- Ac2MnO5 in Pnma: r²SCAN energy of formation -3.13 eV/atom